formula & case & method & remark & net unpaired spin on all boron atoms combined [electrons] & net unpaired spin on all carbon atoms combined [electrons] & net unpaired spin on all magnesium atoms combined [electrons] & net unpaired spin on all nitrogen atoms combined [electrons] \\
\hline
h-boron nitride & Mg replacing B adjacent to C replacing B, in the -1 charge state with spin 1/2, roughly C1 point symmetry, at the measured lattice & DD-PBE0 on HSE06 geometries & this charge is never the stable one & 0.41 & 0.46 & 0.02 & 0.11 \\